1. hexagonal GaN, Ca<sub>Ga</sub>–Cd<sub>Ga</sub> complex, charge +1, spin 3/2, about C1 symmetry, nucleus: Ga with 4 N at 1.91 to 1.94 Å, 5.45 Å from the atom with the most spin: DD-PBE0 on HSE06 geometries (remark: a state with opposed spins is lower; the ground state is unsure) e²qQ/h for ⁶⁹Ga 10.0 MHz, N↑ − N↓ in the atom's Voronoi cell -0.005 electrons